Simulation summary

| formula | symmetry | theory | result |
|---|---|---|---|
| monoclinic Cu₄Pt₃Sc₂ | C2/m, #12 | r²SCAN | formation energy per atom -0.62 eV per atom |
| tetragonal Cu₂SrGe₂ | I4/mmm, #139 | r²SCAN | Sr 4d projected DOS at the Fermi level (states/eV per Sr atom) 0.28; Cu 3d projected DOS at the Fermi level (states/eV per Cu atom) 0.13; Ge 4s projected DOS at the Fermi level (states/eV per Ge atom) 0.037; Ge 4p projected DOS at the Fermi level (states/eV per Ge atom) 0.40 |
| tetragonal Al₄ZnTi₄ | I4/mmm, #139 | r²SCAN | net magnetic moment μ 0.00 μB per atom |
| orthorhombic GaMg₅Y₆ | Cmmm, #65 | r²SCAN | formation energy per atom -0.21 eV per atom |
| Mg6Ag2In | Immm | r²SCAN | unscreened Drude plasma frequency ħω_p 4.88 eV; smallest principal value of unscreened ħω_p 4.63 eV; energy of the lowest plasmon mode 10.14 eV; plasmonic figure of merit −ε′/ε″ at 633 nm 1.7; solar-weighted absorptance of an optically thick sample 17 %; luminous transmittance T_lum for a 10 nm thin film 21 % |
| FeTaO4 | Pnc2 | r2SCAN+U | bulk modulus K 207 GPa |
| monoclinic CoY₂GeO₆ | P2₁/c, #14 | r2SCAN+U | net magnetic moment μ 0.00 μB per atom |
| monoclinic Cs₂GeW₃O₁₂ | C2, #5 | r²SCAN | magnitude of e²qQ/h at the Ge site 6.67 MHz; frequency of the uppermost Ge NQR line 1.11 MHz |
| monoclinic SnNiTl₂O₆ | C2, #5 | r2SCAN+U | Ni-site μ_spin magnitude (incl. SOC) 1.70 μ_B |
| monoclinic C₅H₆N₄O | P2₁, #4 | r2SCAN+rVV10 | mean atoms-in-molecules (AIM) basin volume for C 8.1 Å³; mean atoms-in-molecules (AIM) basin volume for H 4.1 Å³; mean atoms-in-molecules (AIM) basin volume for O 14.2 Å³; mean atoms-in-molecules (AIM) basin volume for N 14.7 Å³ |
| rhombohedral Cu₂Bi₃Sb₃O₁₄ | R3̄m, #166 | r²SCAN | D(EF) with spin-orbit interaction 0.10 per eV per atom |
| orthorhombic PdPTe | Pbcn, #60 | r2SCAN+rVV10 | CB effective mass mn* within the layers 0.56 m₀; density of states effective mass for electrons 1.1 m₀; effective density of states in the conduction band at 300 K 2.9e+19 cm⁻³; energy difference between the first and second conduction bands 0.00 eV; hole mass 0.79 m₀; intralayer hole effective mass 4.1 m₀ |
| orthorhombic VAcLiN₃ | Cmcm, #63 | r2SCAN+SOC | spin-splitting energy ΔE (VB) 0.00 meV; VB spin-splitting coefficient α 0.00 eV Å; conduction-band spin splitting 0.00 meV; spin-splitting parameter α of the conduction band 0.00 eV Å |
| triclinic PaMnCu₂O₆ | P1, #1 | r2SCAN+U | density of states effective mass for electrons 12 m₀; effective density of states in the conduction band at 300 K 1e+21 cm⁻³; energy separation to the next conduction band of the same spin 0.22 eV; hole mass 3.3 m₀; mh* (DOS) 4.4 m₀; Nv at 300 K 2.3e+20 cm⁻³ |
| tetragonal Al₂CuTi | P4/mmm, #123 | r²SCAN | plasma frequency ωp 4.72 eV; r.m.s. Fermi speed 4.88 ×10⁵ m/s; product of resistivity and mean free path 11.8 ×10⁻¹⁶ Ω m²; ħω_p,min 3.77 eV; ωp,max 5.12 eV; ρ0λ along the best axis 10.3 ×10⁻¹⁶ Ω m² |
| monoclinic SnPdY₂ | P2₁/m, #11 | r²SCAN | average Y Bader charge 1.66 e; average Pd Bader charge -1.75 e; average Sn Bader charge -1.57 e |